{"formula": "first intermediate (IM1) of the aqueous Zr(OH)3-OZr(OH)3 + HF reaction (Zr–O cleavage, ZrO2 cluster model)", "case": "6 further explicit waters, etchant at 1 mol/L, a path on which the metal first binds the new group; at this point: with the bond whole and a new group other than water on the metal", "xc": "B3LYP-D4/C-PCM", "Zr–O distance to the leaving group [angstrom]": 1.967, "new-bond length d(Zr–F) [angstrom]": 2.047, "bond angle between the newly attached and departing groups [deg]": 163}